Calculated properties

r2SCAN+rVV10 predicts that monoclinic scandium hafnium antimonide Sc5HfSb6 [C2/m, #12] has a computed band gap of 0.00 eV. r2SCAN + SOC gives orthorhombic potassium thallium silver fluoride KTl2AgF8 [Pmmm, #47] a valence spin splitting of 0.00 meV, a valence spin splitting coefficient α of 0.00 eV Å, a conduction spin splitting of 0.00 meV and a conduction spin splitting coefficient α of 0.00 eV Å. r2SCAN+U gives monoclinic TlPuO(AsO4) [C2/c, #15] a volume of 16.8 Å³ per atom. DFT-r2SCAN gives monoclinic lanthanum nickel nitride La4Ni2N [C2/m, #12] a nearest neighbours (La–N) of 2.60 Å and a nearest neighbours (Ni–Ni) of 2.60 Å.